First-principles data

formula & symmetry & functional & real part of the dielectric constant at a wavelength of 633 nm & ε$_2$ at 633 nm \\
\hline
Sr$_2$Au$_4$GaGe$_3$ & P$\bar{4}$m2, No. 115 & DFT-r2SCAN & -4.4 & 13 \\
ScPdIn$_5$ & P4/mmm, No. 123 & DFT-r2SCAN & -9.8 & 31 \\
Li$_4$Cd$_2$Sn & R$\bar{3}$m, No. 166 & DFT-r2SCAN & -6.8 & 12 \\
YTa$_6$Sn$_6$ & P6/mmm, No. 191 & DFT-r2SCAN & 1.5 & 19 \\
Ba$_3$AuP & P2$_1$/m, No. 11 & r²SCAN+rVV10 & 4.4 & 5.7 \\
Pd2Au3Ga2 & C2/m & DFT-r2SCAN & -7.4 & 10 \\
tetragonal CrRhPd2 & P4/mmm & DFT-r2SCAN & -15 & 16 \\
Ta2PdS5 & C2/m & DFT-r2SCAN & 8.6 & 4.9 \\